Simulation summary

a GaCa2Si(010) slab (Amm2, No. 38) (4.4 Å thick film) was studied in r²SCAN, where its density of states within about 0.2 eV of the Fermi energy equals 0.693 states/eV per atom. a GaTi4C2S(11-20) slab (P-6m2, No. 187) (6.2 Å thick film) was studied in DFT-LDA, where its density of states within about 0.2 eV of the Fermi energy equals 0.597 states/eV per atom. Within HSE, the (110) surface of ScAg8Zn2 (C2/m) (4.0 Å film) is found to have a density of states within about 0.2 eV of the Fermi energy of 0.396 states/eV per atom. Within HSE, a thin (100)-oriented layer of Zn5Ag4 (~8 Å thick ({110} of the parent cubic lattice), outermost Ag replaced by Au) is found to have a density of states within about 0.2 eV of the Fermi energy of 0.287 states/eV per atom. a Fe2Sc3Mg(110) slab (P4/mmm, No. 123) (8.8 Å thick film) was studied in GGA-PBEsol, where its density of states within about 0.2 eV of the Fermi energy equals 1.289 states/eV per atom, its electron spin polarization in an energy window around EF equals -38.11 % and its largest atomic spin magnetic moment equals 1.784 μB. Within r2SCAN+rVV10, a PtCoGe4(11-20) slab (R-3m, No. 166) (8.1 Å thick film) is found to have a density of states within about 0.2 eV of the Fermi energy of 0.515 states/eV per atom. Within GGA-PBEsol, an Ag5Pd6Mg(010) slab (Cmmm, No. 65) (12.0 Å thick film) (remark: doubtful) is found to have a density of states within about 0.2 eV of the Fermi energy of 0.391 states/eV per atom. Within GGA-PBEsol, the (110) surface of W (Pm-3n) (11.6 Å film) is found to have a density of states within about 0.2 eV of the Fermi energy of 0.828 states/eV per atom. CuEuOSe (P4/nmm, No. 129) was studied in BEEF-vdW, where its density of states within about 0.2 eV of the Fermi energy equals 1.381 states/eV per atom, its electron spin polarization in an energy window around EF equals 82.85 % and its largest atomic spin magnetic moment equals 6.218 μB. Within WC, a thin (100)-oriented layer of InIr2Ca2 (film thickness ~10 Å, plane indexed on the ordered lattice, Ba replacing the outermost Ca atoms) is found to have a density of states within about 0.2 eV of the Fermi energy of 0.589 states/eV per atom. a Cr6ZrGe6(10-11) slab (P6/mmm, No. 191) (11.5 Å thick film) was studied in MS-PBEl, where its density of states within about 0.2 eV of the Fermi energy equals 0.725 states/eV per atom. Within r²SCAN, a thin (110)-oriented layer of In4ZnCa (film thickness ~13 Å, plane indexed on the ordered lattice, Li replacing the outermost Ca atoms) is found to have a density of states within about 0.2 eV of the Fermi energy of 0.340 states/eV per atom. a Cu2YbSi2(100) slab (I4/mmm, No. 139) (5.9 Å thick film) was studied in v2-sregTM, where its density of states within about 0.2 eV of the Fermi energy equals 0.406 states/eV per atom. A thin (10-10)-oriented layer of Sn3Ni2RhLa3 (~13 Å thick, indexed on the ordered crystal's axes) was studied in HSE, where its density of states within about 0.2 eV of the Fermi energy equals 0.356 states/eV per atom. Within HSE, Ti3Zr3Ge2Si (P-62m, No. 189) is found to have a density of states within about 0.2 eV of the Fermi energy of 0.427 states/eV per atom. a SnNb(010) slab (Cmcm, No. 63) (10.2 Å thick film) was studied in r2SCAN+SOC, where its density of states within about 0.2 eV of the Fermi energy equals 0.764 states/eV per atom. a PdTa(110) slab (P4/mmm, No. 123) (5.9 Å thick film) was studied in HISS, where its density of states within about 0.2 eV of the Fermi energy equals 0.604 states/eV per atom. Within optB86b-vdW, linzhiite (FeSi2) is found to have a density of states within about 0.2 eV of the Fermi energy of 0.404 states/eV per atom and an average electron speed at the Fermi level of 2.300 10⁵ m/s. a Mo5V6Ti(010) slab (Cmmm, No. 65) (6.5 Å thick film) was studied in HSE, where its density of states within about 0.2 eV of the Fermi energy equals 0.920 states/eV per atom. Within r2SCAN+D3(BJ), AlNi5Se2 (I4/mmm, No. 139) is found to have a density of states within about 0.2 eV of the Fermi energy of 0.502 states/eV per atom. Within DFT-LDA, a (11-20) film of ZrAuGa (about 9 Å thick, with Cu for the outermost Au) is found to have a density of states within about 0.2 eV of the Fermi energy of 0.920 states/eV per atom. The (001) surface of YCu4 (I4/mmm) (4.4 Å film) was studied in HISS (remark: doubtful), where its density of states within about 0.2 eV of the Fermi energy equals 0.420 states/eV per atom. a Fe2ThGe2(101) slab (I4/mmm, No. 139) (3.8 Å thick film) was studied in GGA-PBEsol, where its density of states within about 0.2 eV of the Fermi energy equals 0.895 states/eV per atom, its electron spin polarization in an energy window around EF equals -33.76 % and its largest atomic spin magnetic moment equals 0.507 μB. Within HSE, Ag3Zr2 (P4/nmm, No. 129) is found to have a density of states within about 0.2 eV of the Fermi energy of 0.499 states/eV per atom. Within HSEsol, an AuIrLa3(110) slab (Cmcm, No. 63) (11.9 Å thick film) is found to have a density of states within about 0.2 eV of the Fermi energy of 0.749 states/eV per atom. Within HSE, a Pt2IrNb3(110) slab (P4/mmm, No. 123) (4.0 Å thick film) is found to have a density of states within about 0.2 eV of the Fermi energy of 0.805 states/eV per atom. The (001) surface of Ta9Nb2 (C2/m) (10.9 Å film) was studied in HSE, where its density of states within about 0.2 eV of the Fermi energy equals 1.032 states/eV per atom. a fcc Au(0001) slab (9.8 Å thick film) was studied in DFT-LDA, where its density of states within about 0.2 eV of the Fermi energy equals 0.307 states/eV per atom. Within DFT-LDA, a Sn2InAu8(100) slab (C2/m, No. 12) (7.4 Å thick film) is found to have a density of states within about 0.2 eV of the Fermi energy of 0.403 states/eV per atom. a SnCuRhMg(110) slab (F-43m, No. 216) (11.1 Å thick film) was studied in BEEF-vdW, where its density of states within about 0.2 eV of the Fermi energy equals 0.440 states/eV per atom. V2GaC (P63/mmc) was studied in DFT-LDA, where its density of states within about 0.2 eV of the Fermi energy equals 0.582 states/eV per atom. a CuMoZr2(110) slab (P4/mmm, No. 123) (4.7 Å thick film) was studied in DFT-LDA, where its density of states within about 0.2 eV of the Fermi energy equals 0.849 states/eV per atom.